Simulation summary

BeZn$_3$S$_3$Se(11$\bar{2}$0) surface (P3m1), 3.7 Å thin film; PBE+D3(BJ); E$_{vac}$ − E$_{VBM}$ 6.33 eV